Ni<sub>2</sub>CuAg<sub>3</sub> (space group Amm2)
functional: DFT (PBE)
remark: doubtful: it includes the strain energy of another functional's geometry
E<sub>mix</sub> (ref. NiCu<sub>2</sub> and NiAg<sub>2</sub>, both I4/mmm): 38.63 meV atom⁻¹

NiCuAg (space group Cmcm)
functional: DFT (PBE)
remark: doubtful: it includes the strain energy of another functional's geometry
E<sub>mix</sub> (ref. NiCu<sub>2</sub> and NiAg<sub>2</sub>, both I4/mmm): 53.93 meV atom⁻¹